TlErMo2O8 (#164) was studied in DFT-HSE06 (remark: 4f levels left out), where its theoretical least direct gap equals 5.06 eV, its theoretical band gap with spin-orbit coupling equals 5.03 eV and its theoretical least direct gap with spin-orbit coupling equals 5.03 eV.
Within DFT-HSE06, M-YbTaO4 is found to have a theoretical least direct gap of 4.63 eV.
Within DFT-HSE06, Zn3GaB6PO12 (R3m) is found to have a theoretical least direct gap of 5.74 eV and a theoretical band gap with spin-orbit coupling of 5.74 eV.
Within r2SCAN+rVV10, HSCl7 (#2) is found to have a theoretical least direct gap of 2.51 eV.
KBa2AsO (#123) was studied in r2SCAN+rVV10, where its theoretical least direct gap equals 0.73 eV.
Within r2SCAN+rVV10, C14H14N2Na2O5 (#7) is found to have a theoretical least direct gap of 2.93 eV.
CoNbO4 (#12) was studied in DFT-HSE06, where its theoretical least direct gap equals 3.37 eV and its theoretical band gap with spin-orbit coupling equals 3.37 eV.
Within DFT-HSE06, Cs2TiI4F2 (C2/m) is found to have a theoretical least direct gap of 1.83 eV, a theoretical band gap with spin-orbit coupling of 1.73 eV and a theoretical least direct gap with spin-orbit coupling of 1.79 eV.
Cs6Au2H3Cl (#12) was studied in DFT-HSE06, where its theoretical least direct gap equals 1.84 eV, its theoretical band gap with spin-orbit coupling equals 1.69 eV and its theoretical least direct gap with spin-orbit coupling equals 1.85 eV.
MgGaCrO4 (#91) was studied in r2SCAN+U, where its theoretical least direct gap equals 3.96 eV.
BaPoO3 (#11) was studied in DFT-r2SCAN, where its theoretical least direct gap equals 1.83 eV and its theoretical band gap with spin-orbit coupling equals 1.67 eV.
Within DFT-HSE06, Cd3(AsO4)2 (#2) is found to have a theoretical least direct gap of 3.44 eV and a theoretical band gap with spin-orbit coupling of 3.32 eV.
Tl3In3VBr8 (R-3m) was studied in DFT-HSE06, where its theoretical least direct gap equals 2.09 eV and its theoretical band gap with spin-orbit coupling equals 1.97 eV.
Within DFT-HSE06, TiCrRuAl (#216) is found to have a theoretical least direct gap of 0.69 eV.
Rb3TiF8 (Cmcm) was studied in DFT-HSE06, where its theoretical least direct gap equals 4.46 eV.
C9H4MnN2O4 (P21/c) was studied in DFT-HSE06, where its theoretical least direct gap equals 3.93 eV.